DFT results

Compound; Space group; System; Theory; Remark; Result
Gd3GaO; Pm-3m; -3.6% uniaxial strain along [001], other dimensions held; HSE06; not the ground state; "density of electronic states g(E) within roughly 0.2 eV on either side of the Fermi level 0.434 states/eV per atom; degree of spin polarisation around E_F 30.90 %; maximum site-projected spin moment 7.157 Bohr magnetons; strain energy 13.51 meV/atom; axial stress under uniaxial loading (tensile positive) -5.623 GPa"
tetragonal Ru2IrNi2Al5; P4mm; -; rVV10; -; density of electronic states g(E) within roughly 0.2 eV on either side of the Fermi level 0.423 states/eV per atom
tetragonal CaZn4Si3; P4/mmm; -; HSE06; -; density of electronic states g(E) within roughly 0.2 eV on either side of the Fermi level 0.135 states/eV per atom
tetragonal ZrVSi; P4/nmm; -; WC; -; density of electronic states g(E) within roughly 0.2 eV on either side of the Fermi level 0.493 states/eV per atom